Computed values

PBEsol gives the band of the symmetric N-H stretch of hydrogen-bonded NH2 bonded to Si (the lower in wavenumber of 2 such; 2 modes per cell) at the reacting site after the step N-MoF5* + NH3 → N-MoF4(NH2)* + HF (earlier: MoF6 binds at N-H and loses F as HF; one surface proton had also moved) on (0001) surface of β-Si3N4 bearing 6.0 NH2 and 6.0 NH per square nanometer (simulation cell of 1.5 nm²) (remark: the product may have lower forms) an average length of the stretching bonds of 1.027 angstrom.

rev-vdW-DF2 gives the band of the antisymmetric N-H stretch of NH2 bonded to Si (one mode per cell) at the reacting site after the step NH3(g) → NH2* + H* (at the two atoms of one dimer (bare Si and bare Si)) on adsorbate-free Si(001)-(2x1) (simulation cell of 2.4 nm²) (remark: the product may have lower forms) an average length of the stretching bonds of 1.020 angstrom.

PBEsol gives the band of the symmetric Si-Cl stretch of Cl bonded to Si (mixed with the motion of the slab's own bonds; skeletal bend at Si bonded to three Cl and O; one mode per cell) at the reacting site after the step O-H* + Si(nPr)Cl3 → O-SiCl3* + C3H8 on Q³ α-cristobalite SiO2(101) surface (4.9 SiOH nm⁻²) (simulation cell of 1.6 nm²) (remark: the product may have lower forms) an average length of the stretching bonds of 2.031 angstrom.